DFT results

cubic CoMgIn3 (#221) by PBEsol (remark: doubtful: the cell and its end members may not have kept one structure) -> energy of mixing ΔE_mix (reference states: CoIn4 and CoMg4, both in space group Pm-3m) -42.55 meV/atom
tetragonal CoMg3In (#123) by HSE06 (remark: doubtful: the cell and its end members may not have kept one structure) -> energy of mixing ΔE_mix (reference states: CoIn4 and CoMg4, both in space group Pm-3m) -64.02 meV/atom